Simulation summary

Crystal	Space group	Case	Functional	Remark	Result
K2SCl4I2	I4/mmm	-	PET-OMat-S (machine-learned potential)	-	volume 32 Å³/atom
EuNi2Ga	P63/mmc	-	AM05+U	-	density of states within about 0.2 eV of the Fermi level 0.574 states/eV per atom; spin polarisation near the Fermi level 6.69 %; largest spin moment on one atom 6.743 μB
FeNaP	No. 129	-	MACE-MPA-0 (machine-learned potential)	-	lowest optical phonon at the zone centre (negative if imaginary) 163.8 cm⁻¹
Al$_{2}$Ga$_{2}$NAs$_{3}$	No. 156	-	B3PW91	-	calculated smallest direct gap 0.439 eV
Sn$_{6}$InCu	No. 148	uniaxial strain ε = -2.4% along [1$\bar{1}$00]	LDA	doubtful	density of states within about 0.2 eV of the Fermi level 0.404 states/eV per atom; energy relative to the unstrained cell 2.628 meV/atom
Ag2SiSe2S	Cmc21	-	r²SCAN	-	density 5.155 g/cm³; mean distance to the nearest neighbour 2.333 Å; lattice constant a 12.06 Å; lattice constant b 7.236 Å; lattice constant c 6.406 Å; mean distance from the Ag site to its 4 nearest neighbours 2.656 Å
PbCsBr$_{3}$	No. 127	uniaxial strain ε = -3% along [001]	r²SCAN	-	calculated band gap 2.2 eV
WHfSe$_{4}$	No. 10	-	HSE06	-	calculated band gap 0.0 eV
Sc2AgLi	Cmcm	-	OFR2	doubtful: it includes the strain energy of another functional's geometry	formation energy -0.1 eV/atom
Co$_{3}$PO$_{8}$	No. 166	at a pressure of 20 GPa	HSE06	-	calculated band gap 0.0 eV
HfNb3Mo3Al	R3	-	RPA@r2SCAN	-	formation energy -0.1 eV/atom
Bi$_{4}$Pt$_{3}$La$_{3}$	No. 220	biaxial ε$_{∥}$ = -1%, (001) plane	PBEsol	-	volume 26 Å³/atom